Computed values

compound  system  functional  remark  result
a-SiO₂ surface, OH coverage 4.1 nm⁻²  reaction O-SiH(NMe2)2* + H2O → O-SiH(NMe2)(OH)* + HNMe2 (co-reactant's ligand exchange; following O-H* + SiH(NMe2)3 → O-SiH(NMe2)2* + HNMe2; the grafted Si is bonded to one O of the surface), surface cell area 1.45 nm²  transition-state theory on ωB97M-V//r²SCAN+rVV10  r2SCAN+rVV10 missed its lab check on barriers; a higher saddle may lie on the way; one patch of a glass that a learned potential made  log10 of the rate in s⁻¹ per unoccupied site for gas-phase reactant at 1 Torr crossing the barrier at 100 °C 2.6; log10 of the rate in s⁻¹ per unoccupied site for gas-phase reactant at 1 Torr crossing the barrier at 200 °C 2.7; log10 of the rate in s⁻¹ per unoccupied site for gas-phase reactant at 1 Torr crossing the barrier at 300 °C 2.8; log10 of the rate in s⁻¹ per unoccupied site for gas-phase reactant at 1 Torr crossing the barrier at 400 °C 2.9; lg(k/s⁻¹), adsorbed state → TS, at 100 °C 7.6; lg(k/s⁻¹), adsorbed state → TS, at 200 °C 8.8
H-covered Si(001)-2×1 with unrebonded SB steps  reaction Si3H8(g) + H* → Si2H5* + SiH4(g) (exchange with a surface group; the molecule's Si atom gives one of its own H atoms to the leaving group, and takes the surface's) at a surface Si atom at a step's edge, 4.73 nm² cell  transition-state theory on r²SCAN+rVV10  not checked against measurements  log10 of the rate in s⁻¹ per unoccupied site for gas-phase reactant at 1 Torr crossing the barrier at 400 °C -8.9; log10 of the rate in s⁻¹ per unoccupied site for gas-phase reactant at 1 Torr crossing the barrier at 600 °C -6.5; log10 of the rate in s⁻¹ per unoccupied site for gas-phase reactant at 1 Torr crossing the barrier at 800 °C -5.0; log10 of the rate in s⁻¹ per unoccupied site for gas-phase reactant at 1 Torr crossing the barrier at 1000 °C -3.9; lg(k/s⁻¹), adsorbed state → TS, at 400 °C -0.1; lg(k/s⁻¹), adsorbed state → TS, at 600 °C 2.8
Si0.5Ge0.5(100)-(2×1), with one Cl on each dimer atom  etch step Cl2(g) → Cl (held as an anion, near the surface but with no covalent bond to it) + Cl (on the site's own Si and its neighbour Ge), with the surface's Si-Ge parted (the first reaction of Cl2 near the Si-Si back bond of (*Ge)(*GeCl)(*Si)SiCl), 1.22 nm² cell  transition-state theory on HSE06-D3(BJ)//r²SCAN+rVV10  r2SCAN+rVV10 missed its lab check on barriers; another bond may react more easily; one random arrangement of the alloy  base-10 logarithm of the forward rate per unoccupied site in s⁻¹, from the gas at 1 Torr, 25 °C -6.3; base-10 logarithm of the forward rate per unoccupied site in s⁻¹, from the gas at 1 Torr, 250 °C -2.6; base-10 logarithm of the forward rate per unoccupied site in s⁻¹, from the gas at 1 Torr, 600 °C -0.4; log10 of the rate coefficient in s⁻¹ for crossing the activation barrier from the adsorbed state, 25 °C 0.3; log10 of the rate coefficient in s⁻¹ for crossing the activation barrier from the adsorbed state, 250 °C 5.2